DFT results

Mo4S5Te3 (Pm, #6), neutral tellurium antisite on the sulfur site (site 5 of 5), 24-atom cell, from the pure elements / rVV10 / defect formation energy: 1.08 eV
Al2GaN6Sc3 (P-3m1, #164), neutral gallium antisite on the scandium site (site 2 of 2), 48-atom cell, from the pure elements / r2SCAN / defect formation energy: 4.00 eV
In5Rh2Zn (P42/m, #84), neutral rhodium vacancy, 32-atom cell, from the pure elements / PBEsol / defect formation energy: 1.69 eV
CuNbPd6 (P4/mmm, #123), neutral niobium vacancy, 32-atom cell, from the pure elements / LDA (remark: doubtful: it includes the strain energy of another functional's geometry) / defect formation energy: 4.24 eV
C7Hf5Ti2 (P-1, #2), neutral hafnium vacancy (site 3 of 3), 42-atom cell, from the pure elements / PET-MAD-S 1.6 (machine-learned potential) / defect formation energy: 8.90 eV
Ga5Pd (I4/mcm, #140), neutral gallium antisite on the palladium site, 24-atom cell, Pd-rich / LDA (remark: doubtful: it includes the strain energy of another functional's geometry) / defect formation energy: 2.51 eV
Au8Ga2Mg (P-1, #2), neutral gallium vacancy, 33-atom cell, from the pure elements / WC (remark: doubtful: it includes the strain energy of another functional's geometry) / defect formation energy: 1.08 eV
ZrTi3Pt4Si4 (Pm), neutral Pt vacancy (site 3 of 4), 24-atom cell, from the pure elements / rVV10 (remark: doubtful: it includes the strain energy of another functional's geometry) / defect formation energy: 2.48 eV
F7IPb4 (Cmcm, #63), neutral lead vacancy (11-fold site), 24-atom cell, from the pure elements / r2SCAN (remark: doubtful: the cell's symmetry or starting geometry may have kept it from a lower structure) / defect formation energy: 5.85 eV
AuPt3Zn2 (P4/mmm, #123), neutral platinum vacancy (next to 4 Pt and 8 Zn), 24-atom cell, from the pure elements / SevenNet-0 (machine-learned potential) / defect formation energy: 0.93 eV
CdPb2Te3 (Immm, #71), neutral cadmium vacancy, 30-atom cell, from the pure elements / HSE06 (remark: doubtful: it includes the strain energy of another functional's geometry) / defect formation energy: 1.96 eV
AgCl6CrRb2 (Fm-3m, #225), neutral silver antisite on the chromium site, 40-atom cell, from the pure elements / BEEF-vdW (remark: doubtful: it includes the strain energy of another functional's geometry) / defect formation energy: 3.44 eV
CuMo4Nb5 (P4/mmm, #123), neutral copper antisite on the molybdenum site (8-fold site), 40-atom cell, from the pure elements / r2SCAN / defect formation energy: 0.86 eV
Al4Au8Y (P-1, #2), neutral aluminum vacancy, 26-atom cell, from the pure elements / HSE06 (remark: doubtful: it includes the strain energy of another functional's geometry) / defect formation energy: 1.42 eV
AlRu2Ta3 (P4/mmm, #123), neutral ruthenium vacancy, 24-atom cell, from the pure elements / SOGGA (remark: doubtful: it includes the strain energy of another functional's geometry) / defect formation energy: 2.63 eV
La3Pt2Zn4 (C2/m, #12), neutral lanthanum self-interstitial, 27-atom cell, from the pure elements / N12 (remark: doubtful: it includes the strain energy of another functional's geometry) / defect formation energy: 1.12 eV
AlAs3In5Sb3 (Pm, #6), neutral indium vacancy (site 2 of 5), 24-atom cell, from the pure elements / HSE06 (remark: doubtful: it includes the strain energy of another functional's geometry) / defect formation energy: 3.48 eV
FePt14Ti (P4/mmm, #123), neutral platinum vacancy (site 5 of 5), 32-atom cell, from the pure elements / r2SCAN / defect formation energy: 1.27 eV
Hf2S7SeSn2 (Pm, #6), neutral sulfur vacancy (site 6 of 7), 24-atom cell, from the pure elements / MACE-MPA-0 (machine-learned potential) (remark: doubtful: it includes the strain energy of another functional's geometry) / defect formation energy: 1.89 eV
CdHgSe2 (I-42d, #122), neutral cadmium self-interstitial, 32-atom cell, from the pure elements / r2SCAN / defect formation energy: 0.99 eV
Hf3MgPd4 (P4/mmm, #123), neutral hafnium antisite on the palladium site, 32-atom cell, from the pure elements / PBEsol / defect formation energy: 2.09 eV
BaSi (Pnma, #62), neutral silicon vacancy, 32-atom cell, Si-rich / LDA (remark: doubtful: it includes the strain energy of another functional's geometry) / defect formation energy: 1.81 eV
AlCaN3Si (P21, #4), neutral oxygen interstitial, 36-atom cell, from the pure elements / LDA (remark: doubtful: it includes the strain energy of another functional's geometry) / defect formation energy: -0.98 eV
SrPd2In (R-3m), neutral Pd vacancy, 32-atom cell, from the pure elements / PET-MAD-S 1.6 (machine-learned potential) / defect formation energy: 0.99 eV
In3Ti4W (P4/mmm, #123), neutral tungsten antisite on the titanium site (12-fold site), 32-atom cell, from the pure elements / PET-OMat-S (machine-learned potential) / defect formation energy: 2.00 eV
Al4Pt4Sr3 (I-42m, #121), neutral platinum antisite on the aluminum site, 33-atom cell, from the pure elements / PBEsol / defect formation energy: 0.51 eV
Ni2Te3Ti (P21/m, #11), neutral tellurium vacancy (next to 3 Ni and 1 Ti), 24-atom cell, from the pure elements / PET-OMat-S (machine-learned potential) (remark: doubtful: it includes the strain energy of another functional's geometry) / defect formation energy: 2.60 eV
Ca3Ni4Sn4 (I-43m, #217), neutral calcium antisite on the tin site, 33-atom cell, from the pure elements / PBEsol / defect formation energy: 1.50 eV
Al2AsSb (R-3m, #166), neutral hydrogen interstitial, 28-atom cell, from the pure elements / r2SCAN / defect formation energy: 0.86 eV
Li2SiO3 (Cmc21), neutral Si vacancy, 36-atom cell, from the pure elements / LAK (remark: doubtful: it includes the strain energy of another functional's geometry) / defect formation energy: 12.07 eV
Au2In3PtY3 (P31m, #157), neutral yttrium antisite on the indium site, 27-atom cell, from the pure elements / r2SCAN / defect formation energy: 0.46 eV
Ag6AlCu5 (Amm2, #38), neutral copper vacancy (next to 4 Ag and 8 Cu), 36-atom cell, from the pure elements / LDA (remark: doubtful: it includes the strain energy of another functional's geometry) / defect formation energy: 1.19 eV